{"compound": "hexagonal Fe6Ge2P", "space_group": "P-62m, #189", "method": "DFT-r2SCAN", "a-axis length [angstrom]": 6.360, "unit-cell edge length c [angstrom]": 3.077, "mass density [g/cm^3]": 7.878, "average nearest-neighbor distance ⟨dNN⟩ [angstrom]": 2.346, "min. internuclear distance [angstrom]": 2.220}